First-principles data

LDA gives Cr2NiAg (P4/mmm) a density of states within about 0.4 eV of the Fermi level of 1.102 states/eV per atom, a shear modulus (Hill average) of 93.22 GPa, a Young's modulus (Hill average) of 240.9 GPa, a highest zone-centre vibration of the computed cell of 291.8 cm⁻¹, a largest spin moment on one atom of 1.598 μB and a magnetocrystalline anisotropy (positive for an easy axis) of 0.023 meV/atom.

LDA+SOC gives CuAuLi8 (I4_1/a) (-1% (001) biaxial strain) a density of states within about 0.4 eV of the Fermi level of 0.352 states/eV per atom, an energy relative to the unstrained cell of 0.339 meV/atom and a mean in-plane stress, positive in tension of -0.457 GPa.

MS1 predicts that Ti2WMoSe8 (Cm) has a density of states within about 0.4 eV of the Fermi level of 0.514 states/eV per atom.

MS-PBEl predicts that Ni3Ag5 (Cmmm) (collinear AFM, moments changing sign from one (100) plane to the next) has a density of states within about 0.4 eV of the Fermi level of 0.590 states/eV per atom and a largest spin moment on one atom of 0.734 μB.

PBEsol gives BaSr2RuSb2O6 (P3m1) a density of states within about 0.4 eV of the Fermi level of 0.373 states/eV per atom.

optB88-vdW predicts that Cd3SnPb2As3Sb3 (Cm) has a density of states within about 0.4 eV of the Fermi level of 0.170 states/eV per atom.

HSE06 gives Pd8AuGe2 (C2/m) a density of states within about 0.4 eV of the Fermi level of 0.288 states/eV per atom.

OFR2 predicts that Sc8HfP6 (R-3) (at 1.5 GPa) has a density of states within about 0.4 eV of the Fermi level of 0.467 states/eV per atom.

PBEsol gives Magnéli phase Ti9O17 ((010) in-plane biaxial strain of +2%, no out-of-plane cell relaxation) a density of states within about 0.4 eV of the Fermi level of 0.536 states/eV per atom, an energy relative to the unstrained cell of 11.73 meV/atom and a mean in-plane stress, positive in tension of 8.418 GPa.

PBEsol predicts that CoNiPt2 (Pmmm) (Pmmm-type order, 17% pairs of dissimilar atoms) has a density of states within about 0.4 eV of the Fermi level of 1.319 states/eV per atom, a spin polarisation near the Fermi level of -41.50 % and a largest spin moment on one atom of 1.858 μB.

PBEsol gives Ni2AgCu6Sn3 (Imm2) a density of states within about 0.4 eV of the Fermi level of 0.393 states/eV per atom.

r2SCAN predicts that Pd2Ni (I4/mmm) (nonmagnetic calculation) has a density of states within about 0.4 eV of the Fermi level of 1.880 states/eV per atom and an energy relative to the ferromagnetic start of 278.6 meV per Ni atom.

BLYP gives MgFeSn (P4/nmm) (spins parallel) a density of states within about 0.4 eV of the Fermi level of 0.692 states/eV per atom, a spin polarisation near the Fermi level of -39.46 % and a largest spin moment on one atom of 2.544 μB.

r2SCAN+rVV10 predicts that Hf4PtSe5Te5 (P3m1) has a density of states within about 0.4 eV of the Fermi level of 0.184 states/eV per atom.

TASK gives Pd8Sn3Pb (Pm) (-3% uniaxial strain along [100]) a density of states within about 0.4 eV of the Fermi level of 0.339 states/eV per atom.

BEEF-vdW gives Ir2Co (C2/m) a density of states within about 0.4 eV of the Fermi level of 1.268 states/eV per atom, a spin polarisation near the Fermi level of -4.49 % and a largest spin moment on one atom of 1.667 μB.